Computed values

According to LAK on r2SCAN geometries, an O atom (bonded to 1 In, 1 Ga and 1 Zn at 1.85 to 2.12 Å) in low-density non-crystalline InGaZnO4 (mass density 4.75 g/cm³) (defect-free, quenched sample 5) (remark: such values missed their lab check; a learned potential made the glass) has a ¹⁷O quadrupole coupling C_Q (eQV_zz/h) of 4.70 MHz.